DFT results

At the transition-state theory on optB88-vdW//r²SCAN+rVV10 level, the reaction [C4H9S]* + Ta(NMe2)5 → NMe2* + [C4H9S]Ta(NMe2)4 (Ta(NMe2)5 = pentakis(dimethylamido)tantalum) at a full inhibitor layer of butanethiol (bound by BuSH → C4H9S* + ½ H2; 6.1 per nm²) on bare W(110) slab (1.48 nm² periodic slab, gas held at 10 Pa) (remark: not checked against measurements; a surface atom is drawn up, over an unknown barrier; an inhibitor lifts off the surface, over an unknown barrier; from a constrained structure, not a true saddle; the final products' energy is unknown; with estimated vibrations) shows a log10 of the site-normalized net reaction rate in s⁻¹ at 150 °C, with competing channels neglected of -117.6, a log10 of the site-normalized net reaction rate in s⁻¹ at 250 °C, with competing channels neglected of -96.3 and a log10 of the site-normalized net reaction rate in s⁻¹ at 350 °C, with competing channels neglected of -81.9.

According to transition-state theory on optB88-vdW//r²SCAN+rVV10, the reaction HfCl4 → HfCl3* + Cl* at a full inhibitor layer of 1-hexene (bound by BuCHCH2 → C6H11* + ½ H2; 4.4 per nm²) on bare Ru(0001) (1.57 nm² cell, gas at 10 Pa) (remark: not checked against measurements; from a constrained structure, not a true saddle; the inhibitors move aside, over an unknown barrier; the product can fall back, so it assumes a further step that takes 1 s; the top may be a constrained point on the way into the layer; with estimated vibrations) has a log10 of the site-normalized net reaction rate in s⁻¹ at 150 °C, with competing channels neglected of -10.8, a log10 of the site-normalized net reaction rate in s⁻¹ at 250 °C, with competing channels neglected of -11.2 and a log10 of the site-normalized net reaction rate in s⁻¹ at 350 °C, with competing channels neglected of -11.5.